Calculated properties

With r2SCAN+U, we obtain for Li2NiMn2O6 (Cmce, #64) an energy of formation of -1.9 eV/atom.
Calculations on LaCeTaN4 (Cmcm, #63) with DFT (r2SCAN) yield an energy of formation of -1.5 eV/atom.
With DFT (r2SCAN), we obtain for Mn2PdCuN (P4/mmm, #123) an energy of formation of -0.4 eV/atom.
Calculations on Sc3AgZn2 (P4/mmm) with DFT (r2SCAN) yield an energy of formation of -0.4 eV/atom.
Calculations on TaMoGaC (P-6m2, #187) with DFT (r2SCAN) yield an energy of formation of -0.3 eV/atom.
With r2SCAN+rVV10, we obtain for C5H12N2O (P2_1/c, #14) an energy of formation of -0.3 eV/atom.
Calculations on CeRuGe3 (Pm-3n) with DFT (r2SCAN) yield an energy of formation of -0.6 eV/atom.
Calculations on Fe3O4 (P2_1, #4) with r2SCAN+U yield an energy of formation of -1.6 eV/atom. Experimentally, Fe3O4 (magnetite, Fd-3m) has a formation enthalpy of -1118.4 kJ/mol (298.15 K).
Calculations on Ca3Mg7Sn4 (C2/m, #12) with DFT (r2SCAN) yield an energy of formation of -0.4 eV/atom.
Calculations on HfRhPt (P6_3/mmc, #194) with DFT (r2SCAN) yield an energy of formation of -1.0 eV/atom.
Calculations on Nb6IrSn (Pm-3, #200) with DFT (r2SCAN) yield an energy of formation of -0.3 eV/atom.
With r2SCAN+rVV10, we obtain for C17H17N3OS (P-1) an energy of formation of 0.0 eV/atom.
With DFT (r2SCAN), we obtain for ZrRu2RhB (P4/mmm, #123) an energy of formation of -0.6 eV/atom.
With DFT (r2SCAN), we obtain for Ti4CuZn5 (P4/mmm) an energy of formation of -0.2 eV/atom.
Calculations on SrVCoAs2 (I-4m2, #119) with DFT (r2SCAN) yield an energy of formation of -0.7 eV/atom.
Calculations on Na2CdGeS4 (I-4, #82) with r2SCAN+rVV10 yield an energy of formation of -0.9 eV/atom.
With DFT (r2SCAN), we obtain for Sc3Ni4B4C3 (I4/mmm) an energy of formation of -0.6 eV/atom.
With DFT (r2SCAN), we obtain for Sc2IrCuGa4 (Amm2) an energy of formation of -0.7 eV/atom.
With r2SCAN+rVV10, we obtain for Cs2Ag2GeS4 (Fddd, #70) an energy of formation of -0.8 eV/atom.
With DFT (r2SCAN), we obtain for CaPt2Sb2 (P21/m) an energy of formation of -0.8 eV/atom.
With DFT (r2SCAN), we obtain for Ac3Cu2RhO9 (C2/m) an energy of formation of -2.3 eV/atom.
Calculations on YSc2Mg2 (Cmcm, #63) with DFT (r2SCAN) yield an energy of formation of 0.0 eV/atom.
With r2SCAN+rVV10, we obtain for AgMgI3 (P-31m, #162) an energy of formation of -0.8 eV/atom.
With DFT (r2SCAN), we obtain for TaMo (Cmmm, #65) an energy of formation of -0.1 eV/atom.
With DFT (r2SCAN), we obtain for LaHfAu2Ga2 (P-6m2, #187) an energy of formation of -0.7 eV/atom.
With DFT (r2SCAN), we obtain for InGaHfF6 (C2, #5) an energy of formation of -3.0 eV/atom.
Calculations on Ba2CuGeSi2 (Fmmm) with DFT (r2SCAN) yield an energy of formation of -0.5 eV/atom.
With DFT (r2SCAN), we obtain for Nb6AuAl (Pm-3) an energy of formation of -0.2 eV/atom.
Calculations on Ag5TeO5 (C2/m) with DFT (r2SCAN) yield an energy of formation of -0.4 eV/atom.
Calculations on CsNpSnSe3 (P21/m) with r2SCAN+rVV10 yield an energy of formation of -1.3 eV/atom.
Calculations on orthorhombic PrBO3 with DFT (r2SCAN) yield an energy of formation of -3.3 eV/atom.
With r2SCAN+rVV10, we obtain for PdAu3I8 (C2/m, #12) an energy of formation of -0.1 eV/atom.